Computed values

AlTiTaO6 (P42nm)
functional: r2SCAN meta-GGA
bandgap pressure coefficient αP: 4.0 meV/GPa
calculated dE_g/d ln V: -0.95 eV
calculated direct-gap volume deformation potential aV: -0.95 eV
inverse volume compressibility: 237 GPa

Mg2NiRh (P4/mmm)
functional: r2SCAN meta-GGA
unscreened Drude ħω_p: 5.27 eV
minimum unscreened plasma energy over polarizations: 5.06 eV
lowest-energy plasmon: 14.96 eV
localised surface plasmon Q factor (−ε1/ε2) for 633 nm light: 0.57
percentage of solar radiation absorbed by an opaque slab: 35 %
visible light transmittance of a 10 nm film: 30 %

Rb2HoBiS4 (P2/m)
functional: r2SCAN+rVV10
remark: 4f levels left out
energy above the ground-state hull: 0.0 meV per atom
D_calc: 5.09 g/cm3

NbIrAl2 (P4/mmm)
functional: r2SCAN meta-GGA
electronic density of states N(EF) with SO coupling: 0.26 per eV per atom
cohesive energy including spin-orbit coupling: 5.68 eV atom⁻¹

BaAsF (C2/m)
functional: r2SCAN+rVV10
average Bader charge of Ba: 1.52 e
average Bader charge of As: -0.65 e
average Bader charge of F: -0.87 e

NiIn3 (Cmcm)
functional: r2SCAN meta-GGA
V/N: 20.0 Å3/atom

AgZn2Al2 (R-3m)
functional: r2SCAN meta-GGA
compression modulus: 97 GPa

Ni21Si2B6 (Fm-3m)
functional: r2SCAN meta-GGA
Ni 3d PDOS at EF (states/eV/Ni atom): 0.62
Si 3p PDOS at EF (states/eV/Si atom): 0.24
B 2p PDOS at EF (states/eV/B atom): 0.17